Calculated properties

DFT (PBEsol) gives a rock-salt MgO supercell with 4 of its 16 Mg atoms replaced by Be (one quasi-random cell, (111) film clamped to the lattice of NbN, space group P1, pseudocubic axes a ≤ b ≤ c) (remark: the same calculation in r2SCAN+rVV10 missed its lab check; the rock-salt cell is probably only metastable; the rock-salt cell is far from its ideal form; for one orientation of the dopants; r2SCAN+rVV10 missed a lab check of how strain shifts anatase's soft mode) a soft-mode frequency along a of 638 cm-1, a soft-mode frequency along b of 173 cm-1, a soft-mode frequency along c of 125 cm-1, a soft-mode share of the ionic permittivity along a of 0.12, a soft-mode share of the ionic permittivity along b of 0.10 and a soft-mode share of the ionic permittivity along c of 0.40.

DFT-LDA predicts that Y/Nb-substituted SrTiO₃ in the perovskite structure (1 Ti-site Y and 1 Ti-site Nb per 8 f.u.) (lowest arrangement found, stress-free, space group P1, pseudocubic axes a ≤ b ≤ c) (remark: the same calculation in r2SCAN+rVV10 missed its lab check; the cell is polar, so this may be a frozen ferroelectric's response; omits the quantum motion that keeps real SrTiO3 non-polar) has a soft-mode frequency along a of 160 cm-1, a soft-mode frequency along b of 57 cm-1, a soft-mode frequency along c of 57 cm-1, a soft-mode share of the ionic permittivity along a of 0.10, a soft-mode share of the ionic permittivity along b of 0.13 and a soft-mode share of the ionic permittivity along c of 0.10.

r²SCAN+rVV10 gives Sn-doped Sr₂TiO₄ (Ruddlesden-Popper phase, 1 Ti replaced per 4 formula units) (stress-free, space group P4/m, the ideal Ruddlesden-Popper cell's axes a ≤ b) (remark: this method missed its lab check) a soft-mode frequency along a of 66 cm-1, a soft-mode frequency along b of 66 cm-1, a soft-mode frequency along c of 216 cm-1, a soft-mode share of the ionic permittivity along a of 0.14, a soft-mode share of the ionic permittivity along b of 0.14 and a soft-mode share of the ionic permittivity along c of 0.24.

r²SCAN+rVV10 predicts that a (110) superlattice of rutile TiO2 and ZrO2 (3 and 1 cation planes in turn, stress-free, space group Pm, the ideal rutile cell's axes a ≤ b) (remark: this method missed its lab check; the rutile cell can't hold a distortion that may lower it; functionals give different space groups; the cell is polar, so this may be a frozen ferroelectric's response; undoped rutile TiO2 comes out much too soft) has a soft-mode frequency along a of 131 cm-1, a soft-mode frequency along b of 131 cm-1, a soft-mode frequency along c of 74 cm-1, a soft-mode share of the ionic permittivity along a of 0.66, a soft-mode share of the ionic permittivity along b of 0.66 and a soft-mode share of the ionic permittivity along c of 0.33.